Calculated properties

reduced-density amorphous InGaZnO4 (ρ = 5.53 g cm⁻³), Zn atom (bonded to 4 O; 3.51 Å from the defect) at interstitial H (charge -1; as H on metal; nearest metals In at 1.9 Å, In at 2.0 Å, Zn at 2.2 Å, Ga at 3.2 Å and Zn at 3.3 Å) by r2SCAN (remark: not checked against measurements; a learned potential made the glass; usually not the lowest form at this charge; without the cell's charged background, about 0.2 eV higher per unit of positive charge; with the core hole its sign may differ) → initial-state Zn 1s binding-energy shift (relative to its element's mean in the defect-free film) 0.25 eV, initial-state Zn 1s binding-energy shift (relative to the same atom without the defect) -0.15 eV